{"compound": "NiMn2O4", "space_group": "Imma", "method": "r²SCAN+U", "rms displacement along one axis at 0 K (Ni) [Å]": 0.039, "rms displacement along one axis at 0 K (Mn) [Å]": 0.038, "rms displacement along one axis at 0 K (O) [Å]": 0.053}
{"compound": "PbZrO3", "space_group": "P21/c", "system": "temperature: 300 K", "method": "r2SCAN meta-GGA", "frequency below which heat is carried in 100 nm grains (50%) [cm-1]": 48, "frequency below which heat is carried in 100 nm grains (90%) [cm-1]": 273}
{"compound": "Sr2Nb2O7", "space_group": "Cmc21", "system": "free holes", "method": "r²SCAN + SOC", "Seebeck coefficient at 900 K (doping 1e+18 per cm³) [μV/K]": 816, "Seebeck coefficient at 900 K (doping 1e+19 per cm³) [μV/K]": 618, "Seebeck coefficient at 900 K (doping 1e+20 per cm³) [μV/K]": 420, "Seebeck coefficient at 900 K (doping 1e+21 per cm³) [μV/K]": 227}
{"compound": "BiInO3", "space_group": "C2/c", "method": "r2SCAN meta-GGA", "powder d [pm/V]": 0.00, "largest d with pump and harmonic polarised alike [pm/V]": 0.00}
{"compound": "NaEr(SO4)2", "space_group": "P21/m", "system": "temperature: 300 K", "method": "r2SCAN meta-GGA", "frequency below which heat is carried (50%) [cm-1]": 52, "frequency below which heat is carried (90%) [cm-1]": 188}
{"compound": "MnI2", "space_group": "P-3m1", "method": "r²SCAN+U+rVV10", "remark": "without LO-TO splitting", "top optical phonon [cm⁻¹]": 185}
{"compound": "TiPdGe", "space_group": "Pnma", "method": "r²SCAN + SOC", "remark": "The undoped crystal's own electrons and holes change the coefficient by 10 μV/K or more up to 10²⁰ per cm³ at 300 K, up to 10²¹ at 600 K and up to 10²¹ at 900 K, and the second set's often at heavier doping and lower temperature too. Those values hang on the overlap, and on giving electrons and holes the same relaxation time. HSE06 gives these bands no gap", "undoped carriers of each sign (300 K) [per cm³]": 1.2e+20, "undoped carriers of each sign (600 K) [per cm³]": 3e+20, "undoped carriers of each sign (900 K) [per cm³]": 6.3e+20}
{"compound": "ZrGeTeSe3", "space_group": "Cmc21", "method": "r²SCAN+rVV10", "rms displacement along one axis at 0 K (Zr) [Å]": 0.037, "rms displacement along one axis at 0 K (Ge) [Å]": 0.043, "rms displacement along one axis at 0 K (Te) [Å]": 0.040, "rms displacement along one axis at 0 K (Se) [Å]": 0.043}